Compound  Case  Method  Remark  Result
an O vacancy near the interface of SiO2 on the polar faces of Al0.25Ga0.75N  1.0 Å into the amorphous SiO2 from interface 1, the metal face, (0001), of Al0.25Ga0.75N against SiO2, at a site bonded to 1 Al + 1 Si  hybrid DFT (HSE06)  one site in one model; a metastable level; this method missed its lab check  Et − Ev (+1/0), Al₀.₂₅Ga₀.₇₅N 1.85 eV; distance below the Al₀.₂₅Ga₀.₇₅N CBM of the Fermi level at which charge states +1 and 0 have equal formation energy 1.87 eV; defect level (+1/0) above EV of a-SiO₂ 2.85 eV; trap depth below the conduction band of amorphous SiO₂, +1/0 transition 4.62 eV
V_Al near the Si₃N₄/Al₀.₂₅Ga₀.₇₅N interface on the polar faces of Al₀.₂₅Ga₀.₇₅N  site 5.8 Å inside Al₀.₂₅Ga₀.₇₅N from interface 1, where the metal face (0001) of Al₀.₂₅Ga₀.₇₅N meets Si₃N₄, with 4 N nearest neighbours  HISS  one site in one model; not converged with the cell's size; the same calculation in HSE06 missed its lab check  Et − Ev (-2/-3), Al₀.₂₅Ga₀.₇₅N 2.68 eV